- N2H4* → 2 NH2* on F-precovered Mo(321) (10.8 F/nm²), slab cell with a surface area of 1.11 nm²: optB88-vdW//rev-vdW-DF2 (remark: the same calculation in rev-vdW-DF2 missed its lab check on clean surfaces' barriers; any barrier to entering the layer is left out) energy of the transition state relative to the gas-phase reactant -0.67 eV